## GaAu$_{2}$Mn [#225], cell parameters taken from MnRh$_{2}$Ga
DFT (r2SCAN) results
highest spin magnetic moment among all atomic sites: 3.800 Bohr magnetons
Poisson's ratio (Voigt–Reuss–Hill average): 0.438

## Sn$_{3}$GaIn$_{2}$Ag$_{2}$ [#21], (100) in-plane biaxial strain of -1%
DFT (r2SCAN) results
remark: doubtful: the k-mesh, or the interpolation on it, may be too coarse
relative change in the (100) interplanar spacing: 1.563 %